First-principles data

According to r2SCAN with independent particles and HSE06's gap, where absorption reaches 1 per μm, Ba2IrH5 [P4/nmm] (gap: HSE06, wavelength: 589, thickness: 500) has an E(α = 1 μm⁻¹) of 0.79 eV.

At the r2SCAN with independent particles and G0W0's gap, where absorption reaches 1 per μm level, NaSH [P21/m] (gap: G0W0, wavelength: 589, thickness: 500) shows an E(α = 1 μm⁻¹) of 5.83 eV.

According to PBE with independent particles and HSE06's gap, where absorption reaches 1 per μm, HoScS3 [#155] (gap: HSE06, wavelength: 589, thickness: 500) (remark: by direct transitions alone, 0.28 eV above the indirect gap) has an E(α = 1 μm⁻¹) of 3.15 eV.

According to r2SCAN with independent particles and G0W0's gap, where absorption reaches 1 per μm, ThNF [#166] (gap: G0W0, wavelength: 589, thickness: 500) has an E(α = 1 μm⁻¹) of 4.45 eV.